Simulation summary

Formula; Space group; System; Functional; Theoretical direct gap Eg,dir [eV]
C2H12F6N6Ti; C2/m; -1.2% biaxial strain parallel to (001); r2SCAN0; 5.436
SrPbW2S8; I-4; -; HSE06; 1.939